crystal; system; theory; remark; result
removal of one chlorine atom from an isolated ZrCl4 molecule to leave ZrCl3; -; B2GP-PLYP-D3(BJ)//ωB97X-D3(BJ); not checked against measurements; 0 K bond dissociation energy 4.94 eV
germanium (space group Fd-3m) substitutionally doped with antimony to 3.4×10²⁰ atoms/cm³ (0.781 atomic percent); periodic array of neutral dopants, at the undoped r2SCAN lattice, no spin-orbit coupling, conduction band edge taken at L; HSE06 on r²SCAN geometries; "not checked against measurements; the sampled k-points may miss some valleys"; EF − E_CBM of the pure host at equal electron concentration with a homogeneous compensating background charge 0.295 eV